Task: estimate the r²SCAN result for a Zn atom (bonded to 4 O; to 3 O without the defect; 2.71 Å from the defect) at interstitial H (charge -1; as a hydroxyl; nearest metals Zn at 2.6 Å, Zn at 2.7 Å, In at 2.7 Å, Ga at 3.1 Å and Ga at 3.3 Å) in InGaZnO4 in the amorphous phase (remark: such values missed their lab check; a learned potential made the glass; metals trap two of the electrons, and in HSE06 such forms are almost never as stable as charge +1; includes a lasting rearrangement of the glass).
Answer: electric quadrupole interaction constant C_Q(⁶⁷Zn) 35.3 MHz and EFG asymmetry parameter η 0.27

Q: What does LAK on r2SCAN geometries give for a Zn atom (bonded to 3 O; to 4 O without the defect; 1.76 Å from the defect) at an O vacancy (charge 0; the missing O was bonded to 3 In and 1 Zn; nearest metals Zn at 1.8 Å, In at 2.0 Å, In at 2.5 Å, In at 2.7 Å and Zn at 2.8 Å) in non-crystalline In-Zn oxide of metal composition In:Zn = 1:1 (remark: such values missed their lab check; a learned potential made the glass; the sign means little, as η is near 1)?
A: The electric quadrupole interaction constant C_Q(⁶⁷Zn) is -11.7 MHz.

Task: estimate the r²SCAN result for a Zn atom (bonded to 4 O; 3.68 Å from the defect) at an O vacancy (charge +2; the missing O was bonded to 1 In and 3 Zn; nearest metals Zn at 2.0 Å, Zn at 2.3 Å, In at 2.6 Å, Zn at 2.7 Å and Zn at 3.3 Å) in non-crystalline In-Zn oxide of metal composition In:Zn = 1:3 (remark: such values missed their lab check; a learned potential made the glass).
Answer: electric quadrupole interaction constant C_Q(⁶⁷Zn) 30.5 MHz and EFG asymmetry parameter η 0.64

Q: What does LAK on r2SCAN geometries give for a Zn atom (bonded to 4 O; 3.93 Å from the defect) at an O vacancy holding one H (charge +1; as H on metal; the missing O was bonded to 4 In; nearest metals In at 1.9 Å, In at 2.3 Å, In at 2.3 Å, In at 2.4 Å and In at 3.8 Å) in amorphous In-Ga-Zn oxide (In:Ga:Zn = 5:1:6) (remark: such values missed their lab check; a learned potential made the glass)?
A: The electric quadrupole interaction constant C_Q(⁶⁷Zn) is 14.1 MHz.